Simulation summary

At the transition-state theory on r2SCAN+rVV10 level, the reaction Hf(MeCp)2Me(OMe) → C14H19HfO* + H* (by C-H scission; Hf(MeCp)2Me(OMe) = methoxo(methyl)bis(methylcyclopentadienyl)hafnium) at a full inhibitor layer of acetic acid (bound by AcOH → C2H3O2* + ½ H2; 7.6 per nm²), less one molecule per cell, on clean Ru(0001) (at a gas pressure of 10 Pa, in a 1.57 nm² simulation cell) (remark: not checked against measurements; with estimated vibrations) shows an Arrhenius activation energy of the reaction from the adsorbed state at 250 °C of 1.68 eV, a log₁₀ of the Arrhenius prefactor for the surface reaction starting from the adsorbed state, in s⁻¹, at 250 °C of 10.5, a log10 of the surface reaction rate constant relative to the adsorbed state, k in s⁻¹, T = 250 °C of -5.7 and a log10 of the reactive uptake coefficient at 250 °C of -19.5.

According to transition-state theory on r2SCAN+rVV10, the reaction C4H12NSi* + H2O → C4H13NOSi + H* at a full inhibitor layer of bis(dimethylamino)dimethylsilane (bound by SiMe2(NMe2)2 → SiC4H12N* + C2H6N*; 1.3 per nm²) on clean W(110) (at a gas pressure of 10 Pa, in a 1.48 nm² simulation cell) (remark: this method missed its lab check on layers' densities and losses) has an Arrhenius activation energy of the reaction from the adsorbed state at 250 °C of 0.12 eV, a log₁₀ of the Arrhenius prefactor for the surface reaction starting from the adsorbed state, in s⁻¹, at 250 °C of 12.6, a log10 of the surface reaction rate constant relative to the adsorbed state, k in s⁻¹, T = 250 °C of 11.4, a common logarithm of the rate coefficient for the reverse process (per second) at 250 °C of 4.2, a −k_B d ln k_des/d(1/T) of the gaseous product at 250 °C of 1.44 eV and a log₁₀ of the Arrhenius prefactor for desorption of the gaseous reaction product, in s⁻¹, at 250 °C of 19.9.

According to transition-state theory on rev-vdW-DF2//r2SCAN+rVV10, the reaction O-H* + Mo(C6H6)2 → O-Mo(C6H6)(C6H6·H)* on amorphous SiO2 film surface with an areal OH density of 4.1/nm² (at a gas pressure of 10 Pa, in a 1.45 nm² simulation cell) (remark: this method missed its lab check on sticking probabilities; a lower path may exist; one patch of a glass that a learned potential made; the slab has a lower form) has an Arrhenius activation energy of the reaction from the adsorbed state at 250 °C of 0.81 eV, a log10 of the surface reaction rate constant relative to the adsorbed state, k in s⁻¹, T = 250 °C of 4.5 and a common logarithm of the rate coefficient for the reverse process (per second) at 250 °C of 5.4.

At the transition-state theory on optB88-vdW//r2SCAN+rVV10 level, the reaction Hf(NEtMe)4 → HfC12H32N4(H)* (in which the surface's O-H bond parts, with what it took from the surface in brackets; Hf(NEtMe)4 = tetrakis(ethylmethylamido)hafnium) at a full inhibitor layer of bis(dimethylamino)dimethylsilane (bound by SiMe2(NMe2)2 + H* → SiC4H12N* + C2H7N; 1.7 per nm²) on amorphous HfO2 film surface with an areal OH density of 6.7/nm² (at a gas pressure of 10 Pa, in a 1.19 nm² simulation cell) (remark: not checked against measurements; one patch of a glass that a learned potential made; with estimated vibrations) shows an Arrhenius activation energy of the reaction from the adsorbed state at 250 °C of 0.49 eV, a log10 of the surface reaction rate constant relative to the adsorbed state, k in s⁻¹, T = 250 °C of 6.6 and a log10(r_fwd / s⁻¹) per site at 250 °C, reverse reaction neglected of 1.9.